Calculated properties

DFT (LDA) predicts that ZnCdTe2 (space group P-4m2) (+3.6% biaxial strain in the (001) plane) has an energy relative to the unstrained structure of 12.04 meV/atom and a ⟨σ_∥⟩ (tension positive) of 1.806 GPa.